Calculated properties

At the hybrid DFT (HSE06) level, interstitial C near the interface of nitrided SiO2 on the polar faces of 4H-SiC (5.6 Å into the amorphous SiO2 from interface 1, the Si face, (0001), of 4H-SiC against nitrided SiO2, bonded to 1 O + 1 Si at charge +2, bonded to 1 O + 2 Si at charge -1) (remark: one site in one model; shallow levels aren't counted; includes a wider rearrangement of the stack) shows a stable charge across the gap of 4H-SiC of 0.00 e.